Computed values

Formula & Case & Functional & Remark & Quadrupole coupling C_Q of ¹⁷O [MHz] \\
\hline
amorphous InGaZnO$_4$ & O atom (bonded to 2 In, 1 Ga and 1 Zn at 1.85 to 2.24 Å), sample 6, generated by quenching, no defect introduced & r2SCAN with semicore states & such values missed their lab check; a learned potential made the glass & 3.76 \\